DFT results

Task: estimate the r2SCAN+rVV10 result for C<sub>15</sub>H<sub>14</sub>N<sub>4</sub>O<sub>6</sub> (space group P-1).
Answer: electron density of states mass 13 m_e, effective density of conduction states at 300 K 1.1e+21 per cm³, distance to the next conduction band 0.00 eV, hole mass 9.6 m_e, hole density of states mass 9.0 m_e and effective density of valence states at 300 K 6.8e+20 per cm³

Task: estimate the r²SCAN result for the strontium titanium oxide Sr<sub>2</sub>TiO<sub>4</sub> (space group P2<sub>1</sub>/c).
Answer: electron density of states mass 1.5 m_e, effective density of conduction states at 300 K 4.4e+19 per cm³, distance to the next conduction band 0.01 eV, hole mass 5.9 m_e, hole density of states mass 6.8 m_e and effective density of valence states at 300 K 4.4e+20 per cm³

Task: estimate the r²SCAN result for the potassium niobium oxide KNb<sub>13</sub>O<sub>33</sub> (space group C2/m).
Answer: electron density of states mass 1.6 m_e, effective density of conduction states at 300 K 4.9e+19 per cm³, distance to the next conduction band 0.11 eV, hole mass 7.9 m_e, hole density of states mass 6.7 m_e and effective density of valence states at 300 K 4.3e+20 per cm³

Q: What does r²SCAN give for the bismuth cobalt sulfide BiCoS (space group P2<sub>1</sub>3)?
A: The electron density of states mass is 6.1 m_e, the effective density of conduction states at 300 K is 3.8e+20 per cm³, the distance to the next conduction band is 0.00 eV, the hole mass is 0.56 m_e, the hole density of states mass is 2.8 m_e and the effective density of valence states at 300 K is 1.2e+20 per cm³.

Task: estimate the r2SCAN+U+rVV10 result for the mercury titanium iodide HgTiI<sub>3</sub> (space group P-6c2).
Answer: electron density of states mass 5.5 m_e, effective density of conduction states at 300 K 3.2e+20 per cm³, distance to the next conduction band of its spin 0.00 eV, hole mass 0.72 m_e, hole density of states mass 2.5 m_e and effective density of valence states at 300 K 1e+20 per cm³

Task: estimate the r2SCAN+rVV10 result for RbTbGeBr<sub>6</sub> (space group P312).
Answer: electron density of states mass 2.0 m_e, effective density of conduction states at 300 K 7.3e+19 per cm³, distance to the next conduction band 0.29 eV, hole mass 7.6 m_e, hole density of states mass 7.7 m_e and effective density of valence states at 300 K 5.4e+20 per cm³

Task: estimate the r2SCAN+U+rVV10 result for C<sub>7</sub>H<sub>14</sub>MnO<sub>12</sub> (space group P-1).
Answer: electron density of states mass 10 m_e, effective density of conduction states at 300 K 8e+20 per cm³, distance to the next conduction band of its spin 0.14 eV, hole density of states mass 26 m_e, effective density of valence states at 300 K 3.4e+21 per cm³ and distance to the next valence band of its spin 0.00 eV

Q: What does r2SCAN+rVV10 give for K2CeI6 (space group #148)?
A: The electron density of states mass is 34 m_e, the effective density of conduction states at 300 K is 4.9e+21 per cm³, the distance to the next conduction band is 0.16 eV, the hole mass is 3.9 m_e, the hole density of states mass is 8.8 m_e and the effective density of valence states at 300 K is 6.6e+20 per cm³.

Task: estimate the r2SCAN+U result for Ba2AmWO6 (space group C2/m).
Answer: electron density of states mass 3.8 m_e, effective density of conduction states at 300 K 1.8e+20 per cm³, distance to the next conduction band of its spin 0.24 eV, hole mass 4.1 m_e, hole density of states mass 5.9 m_e and effective density of valence states at 300 K 3.6e+20 per cm³

Q: What does r²SCAN give for Mg<sub>2</sub>SbO<sub>2</sub>(AsO<sub>4</sub>) (space group Cmcm)?
A: The electron density of states mass is 2.2 m_e, the effective density of conduction states at 300 K is 8.2e+19 per cm³, the distance to the next conduction band is 1.23 eV, the hole mass is 3.6 m_e, the hole density of states mass is 5.4 m_e and the effective density of valence states at 300 K is 3.2e+20 per cm³.

Q: What does r²SCAN give for SrZnOSe (space group P2<sub>1</sub>2<sub>1</sub>2<sub>1</sub>)?
A: The electron density of states mass is 0.25 m_e, the effective density of conduction states at 300 K is 3.2e+18 per cm³, the distance to the next conduction band is 1.55 eV, the hole mass is 1.6 m_e, the hole density of states mass is 2.1 m_e and the effective density of valence states at 300 K is 7.6e+19 per cm³.

Q: What does r2SCAN+U+rVV10 give for the strontium calcium vanadium chloride SrCa<sub>2</sub>VCl<sub>8</sub> (space group P2/m)?
A: The electron density of states mass is 9.2 m_e, the effective density of conduction states at 300 K is 7e+20 per cm³, the distance to the next conduction band of its spin is 0.12 eV, the hole density of states mass is 17 m_e, the effective density of valence states at 300 K is 1.8e+21 per cm³ and the distance to the next valence band of its spin is 0.00 eV.

Q: What does r²SCAN give for Cs<sub>2</sub>Rb<sub>2</sub>P<sub>2</sub>O<sub>7</sub> (space group C2/m)?
A: The electron density of states mass is 0.45 m_e, the effective density of conduction states at 300 K is 7.6e+18 per cm³, the distance to the next conduction band is 0.87 eV, the hole mass is 7.3 m_e, the hole density of states mass is 8.6 m_e and the effective density of valence states at 300 K is 6.3e+20 per cm³.

Q: What does r2SCAN+U give for the calcium magnesium nickel oxide CaMg<sub>30</sub>NiO<sub>32</sub> (space group P4/mmm)?
A: The electron density of states mass is 12 m_e, the effective density of conduction states at 300 K is 1.1e+21 per cm³, the distance to the next conduction band of its spin is 0.20 eV, the distance to the conduction bottom of the other spin is 0.70 eV, the hole mass is 2.0 m_e and the hole density of states mass is 3.4 m_e.

Task: estimate the r²SCAN result for the gallium niobium oxide GaNbO<sub>4</sub> (space group I4<sub>1</sub>md).
Answer: electron density of states mass 1.3 m_e, effective density of conduction states at 300 K 3.9e+19 per cm³, distance to the next conduction band 0.69 eV, hole mass 1.9 m_e, hole density of states mass 1.9 m_e and effective density of valence states at 300 K 6.5e+19 per cm³

Q: What does r²SCAN give for the cesium zinc beryllium fluoride CsZnBe<sub>3</sub>F<sub>9</sub> (space group P-6c2)?
A: The electron density of states mass is 0.61 m_e, the effective density of conduction states at 300 K is 1.2e+19 per cm³, the distance to the next conduction band is 1.20 eV, the hole mass is 24 m_e, the hole density of states mass is 24 m_e and the effective density of valence states at 300 K is 2.9e+21 per cm³.

Task: estimate the r²SCAN result for arsenopyrite-type FeAsSe.
Answer: electron density of states mass 2.8 m_e, effective density of conduction states at 300 K 1.2e+20 per cm³, distance to the next conduction band 0.49 eV, hole mass 2.7 m_e, hole density of states mass 4.2 m_e and effective density of valence states at 300 K 2.1e+20 per cm³

Task: estimate the r²SCAN result for La2MoN4 (space group P21/c).
Answer: electron density of states mass 2.3 m_e, effective density of conduction states at 300 K 8.8e+19 per cm³, distance to the next conduction band 0.01 eV, hole mass 1.7 m_e, hole density of states mass 2.1 m_e and effective density of valence states at 300 K 7.8e+19 per cm³

Task: estimate the r²SCAN result for the magnesium mercury fluoride Mg<sub>2</sub>HgF<sub>6</sub> (space group P-31m).
Answer: electron density of states mass 0.61 m_e, effective density of conduction states at 300 K 1.2e+19 per cm³, hole mass 1.9 m_e, hole density of states mass 9.9 m_e, effective density of valence states at 300 K 7.8e+20 per cm³ and distance to the next valence band 0.00 eV

Q: What does r2SCAN+U give for the strontium chromium hafnium oxide Sr<sub>3</sub>Cr<sub>2</sub>HfO<sub>9</sub> (space group C2)?
A: The electron density of states mass is 17 m_e, the effective density of conduction states at 300 K is 1.7e+21 per cm³, the distance to the next conduction band of its spin is 0.01 eV, the hole mass is 4.5 m_e, the hole density of states mass is 8.6 m_e and the effective density of valence states at 300 K is 6.4e+20 per cm³.

Task: estimate the r²SCAN result for KBa2ReN4 (space group P21).
Answer: electron density of states mass 1.5 m_e, effective density of conduction states at 300 K 4.7e+19 per cm³, distance to the next conduction band 0.16 eV, hole mass 5.2 m_e, hole density of states mass 9.3 m_e and effective density of valence states at 300 K 7.1e+20 per cm³

Q: What does r²SCAN give for the lithium promethium osmium oxide LiPm<sub>2</sub>OsO<sub>6</sub> (space group P2<sub>1</sub>/c)?
A: The electron density of states mass is 3.9 m_e, the effective density of conduction states at 300 K is 1.9e+20 per cm³, the distance to the next conduction band of its spin is 0.08 eV, the hole mass is 3.0 m_e, the hole density of states mass is 3.2 m_e and the effective density of valence states at 300 K is 1.4e+20 per cm³.

Q: What does r²SCAN give for YbAlPO (space group Pmc2<sub>1</sub>)?
A: The electron density of states mass is 0.67 m_e, the effective density of conduction states at 300 K is 1.4e+19 per cm³, the distance to the next conduction band is 0.18 eV, the hole mass is 11 m_e, the hole density of states mass is 12 m_e and the effective density of valence states at 300 K is 1e+21 per cm³.

Task: estimate the r2SCAN+rVV10 result for C15H13AgN8O3 (space group P-1).
Answer: electron density of states mass 5.3 m_e, effective density of conduction states at 300 K 3.1e+20 per cm³, distance to the next conduction band 0.03 eV, hole density of states mass 17 m_e, effective density of valence states at 300 K 1.7e+21 per cm³ and distance to the next valence band 0.00 eV

Task: estimate the r2SCAN+U+rVV10 result for CsW<sub>3</sub>Br<sub>3</sub>Cl<sub>4</sub> (space group P-31c).
Answer: electron density of states mass 4.9 m_e, effective density of conduction states at 300 K 2.7e+20 per cm³, distance to the next conduction band 0.00 eV, hole mass 9.5 m_e, hole density of states mass 8.6 m_e and effective density of valence states at 300 K 6.3e+20 per cm³

Task: estimate the r²SCAN result for Cu2CoGeSe4 (space group I-4).
Answer: electron density of states mass 0.63 m_e, effective density of conduction states at 300 K 1.3e+19 per cm³, distance to the next conduction band of its spin 0.35 eV, hole mass 0.70 m_e, hole density of states mass 0.81 m_e and effective density of valence states at 300 K 1.8e+19 per cm³

Task: estimate the r2SCAN+rVV10 result for the rubidium silver plutonium telluride RbAgPuTe<sub>3</sub> (space group Cmcm).
Answer: electron density of states mass 11 m_e, effective density of conduction states at 300 K 9.1e+20 per cm³, distance to the next conduction band of its spin 0.00 eV, hole mass 1.8 m_e, hole density of states mass 4.0 m_e and effective density of valence states at 300 K 2e+20 per cm³

Q: What does r²SCAN give for RbP4N7 (space group Pnma)?
A: The electron density of states mass is 1.5 m_e, the effective density of conduction states at 300 K is 4.7e+19 per cm³, the distance to the next conduction band is 0.08 eV, the hole mass is 2.1 m_e, the hole density of states mass is 5.0 m_e and the effective density of valence states at 300 K is 2.8e+20 per cm³.

Task: estimate the r2SCAN+U result for V<sub>6</sub>O<sub>7</sub>F<sub>5</sub> (space group P1).
Answer: electron density of states mass 2.2 m_e, effective density of conduction states at 300 K 8.1e+19 per cm³, distance to the next conduction band of its spin 0.23 eV, distance to the conduction bottom of the other spin 1.44 eV, hole mass 2.3 m_e and hole density of states mass 1.6 m_e

Task: estimate the r²SCAN result for the calcium bismuth fluoride CaBi<sub>2</sub>F<sub>8</sub> (space group C2/m).
Answer: electron density of states mass 1.5 m_e, effective density of conduction states at 300 K 4.7e+19 per cm³, distance to the next conduction band 1.14 eV, hole mass 2.2 m_e, hole density of states mass 3.7 m_e and effective density of valence states at 300 K 1.8e+20 per cm³

Q: What does r2SCAN+U give for the potassium lithium uranium bromide KLiUBr<sub>6</sub> (space group P-31c)?
A: The electron density of states mass is 14 m_e, the effective density of conduction states at 300 K is 1.3e+21 per cm³, the distance to the next conduction band of its spin is 0.00 eV, the distance to the conduction bottom of the other spin is 1.01 eV, the hole mass is 18 m_e and the hole density of states mass is 13 m_e.

Task: estimate the r2SCAN+U+rVV10 result for the rubidium iron iodide Rb<sub>2</sub>FeI<sub>4</sub> (space group P2<sub>1</sub>).
Answer: electron density of states mass 22 m_e, effective density of conduction states at 300 K 2.7e+21 per cm³, distance to the next conduction band of its spin 0.19 eV, hole mass 4.5 m_e, hole density of states mass 5.2 m_e and effective density of valence states at 300 K 3e+20 per cm³